crystal	case	method	remark	result
reaction Al(acac)(CH3)* → Al(acac)* + CH3* on Mo(110)	acac: acetylacetonate	optB88-vdW//rev-vdW-DF2	this method puts whole depositions too far uphill	ΔE of reaction with adsorbates at infinite separation 0.15 eV
clean Ru(0001)	reaction CF3C2H4SH → C3H4F3S* + H* (by C-H scission), 1.01 nm² periodic slab model	rev-vdW-DF2//r²SCAN+rVV10	not checked against measurements	reaction energy with the products still adsorbed and the surface annealed, referenced to the separated reactants -1.93 eV